Simulation summary

With PET-OMat-S (machine-learned potential), we obtain for CaPdIn4 [Cmcm] a formation energy per atom of -0.4 eV per atom.
With PBEsol, we obtain for In3Pd4La2Si [P-4m2] a formation energy per atom of -0.7 eV per atom.
With HSE06, we obtain for AuCsS2 [Cmcm] a formation energy per atom of -0.6 eV per atom.
Calculations on Rh8Ni [I4/mmm] with PBEsol yield a formation energy per atom of 0.0 eV per atom.
With LDA, we obtain for Zn4S3Se [Amm2] (remark: doubtful: it includes the strain energy of another functional's geometry) a formation energy per atom of -0.5 eV per atom.
With r2SCAN, we obtain for Li2SrS2 [I4_1/amd] a formation energy per atom of -1.7 eV per atom.
Calculations on AgHfF6 [R-3] with RPA@r2SCAN yield a formation energy per atom of -2.8 eV per atom.
Calculations on IrMoTaSc [F-43m] with SCAN (remark: doubtful: it includes the strain energy of another functional's geometry) yield a formation energy per atom of -0.6 eV per atom.
Calculations on GaTaF3 [Pm-3m] with HSE06 (remark: doubtful: it includes the strain energy of another functional's geometry) yield a formation energy per atom of -1.3 eV per atom.
With LDA, we obtain for In3BN3Sb [P3m1] (remark: doubtful: it includes the strain energy of another functional's geometry) a formation energy per atom of 0.1 eV per atom.
Calculations on HfCo4Ga3 [I4/mmm] with PET-OMat-S (machine-learned potential) yield a formation energy per atom of -0.4 eV per atom.
Calculations on Co8Y2SiGe [Immm] with PET-OMat-S (machine-learned potential) yield a formation energy per atom of -0.3 eV per atom.